formula & symmetry & case & functional & result & lab value \\
\hline
hexagonal Co2Y & P6_3/mmc & - & r2SCAN & magnetic moment per atom 0.84 μB per atom & Co2Y (amorphous): saturation moment per atom 1.07 μB (approximate, moment per Co atom) \\
monoclinic Cu2LiNaO4 & Cm & - & r2SCAN & density 4.10 g/cm3; cohesion energy 3.90 eV atom⁻¹ & - \\
orthorhombic Cl2Cr & Pnnm & u: 5.7, double counting: following, kelvin: 600 & PBEsol+DMFT at 600 K with U = 5.7 eV & relative DMFT spectral weight of the magnetic ions at the poorer gap edge (taken as 0 for no gap or a gap set by a wide band) 77 % & - \\
trigonal Br2ClCsGe & P3m1 & - & r2SCAN+rVV10 & V/N 33.6 Å³ per atom & - \\
monoclinic Br6Cu2Sn & C2/m & - & HSE06 & theoretical band gap 1.21 eV & - \\
orthorhombic ClSY & Pmmn & - & G₀W₀@r2SCAN (with r2SCAN's spin-orbit coupling added) & theoretical Eg^dir (G0W0+SOC) 4.76 eV; theoretical minimum direct gap minus fundamental gap from G0W0 with spin-orbit coupling 0.00 eV & - \\
monoclinic Ca4O9U2 & Cc & - & r2SCAN & αV/3 at room temperature (r2SCAN, full QHA) 7.3 ppm/K; fraction of the positive thermal expansion cancelled by negative-Grüneisen phonons at room temperature (r2SCAN) 1 % & - \\
tetragonal Fe5NiPt2 & P-4m2 & - & r2SCAN & V/N 13.1 Å³ per atom & - \\